Calculated properties

DFT (r2SCAN) run on ordered In₀.₂₅Al₀.₇₅As (Pmm2, #25), on the lattice of InAl3P4 (remark: without LO-TO splitting) finished: top zone-centre optical mode = 423 cm-1
DFT (r2SCAN) run on Cs2RbTlPd2S4 (Cm), +1.12% shear strain between [001] and [010] (remark: without LO-TO splitting) finished: top zone-centre optical mode = 315 cm-1
DFT (r2SCAN) run on CaAuSb (P6₃mc, #186) (remark: without LO-TO splitting) finished: top zone-centre optical mode = 211 cm-1
rVV10 run on TlGaSSe (P6₃mc, #186), +1.2% biaxial strain in the (0001) plane (remark: without LO-TO splitting) finished: top zone-centre optical mode = 256 cm-1
DFT (PBEsol) run on Ag₂PbSnCl₆ (R3, #146) (remark: without LO-TO splitting) finished: top zone-centre optical mode = 223 cm-1
DFT (PBEsol) run on Ta₂Co₃Al (Cmmm, #65) (remark: without LO-TO splitting) finished: top zone-centre optical mode = 385 cm-1
DFT (r2SCAN) run on HfZr3Ga4Sb4 (I4mm) (remark: without LO-TO splitting) finished: top zone-centre optical mode = 219 cm-1
AM05 run on LiTiRhPb (F-43m, #216) (remark: without LO-TO splitting) finished: top zone-centre optical mode = 393 cm-1